Computed values

Q: What does r2SCAN+D4 give for TiOBr (space group No. 59)?
A: The modulus of rigidity is 24 GPa and the Young modulus is 59 GPa.

Task: estimate the r2SCAN meta-GGA result for SrRh<sub>2</sub>As<sub>2</sub>(001) (space group No. 139).
Answer: specific surface energy 0.67 J/m²

Q: What does HSE06 hybrid DFT give for defect chalcopyrite HgGa<sub>2</sub>S<sub>4</sub> (temperature: 300)?
A: The lattice contribution to the thermal conductivity at 300 K, maximum over all directions (Boltzmann transport, HSE06) is 3.18 W/m·K, the direction-averaged LTC in the isotopically pure limit at 300 K (phonon BTE at the HSE06 level) is 3.17 W/m·K, the Γ<sub>4ph</sub>/Γ<sub>total</sub> of heat-carrying modes (300 K, BTE, HSE06) is 17.2 %, the thermal-conductivity-weighted median phonon mean free path at 300 K from HSE06 BTE calculations is 149.8 nm, the a-axis lattice thermal conductivity at 300 K (BTE, HSE06) is 3.18 W/m·K and the phononic thermal conductivity κ<sub>ph</sub> parallel to the crystallographic b axis at 300 K from the BTE at the HSE06 level is 3.18 W/m·K.

Q: What does Boltzmann equation in the hybrid HSE06 give for Zn<sub>2</sub>GeSiP<sub>4</sub> (space group No. 82)?
A: The relative coherence contribution to the lattice thermal conductivity at 300 K (BTE, HSE06) is 0.29 %, the lattice thermal conductivity anisotropy ratio κ<sub>max</sub>/κ<sub>min</sub> at 300 K (BTE, HSE06) is 1.00, the LTC in the most thermally resistive direction at 300 K from the phonon Boltzmann equation at the HSE06 level is 30.05 W/m·K, the mean ratio of phonon linewidth to phonon frequency at 300 K from the Boltzmann equation with HSE06 force constants is 0.73 % and the HSE06 lattice thermal conductivity κ<sub>lat</sub> at 300 K, averaged over x, y and z is 30.1 W/m·K.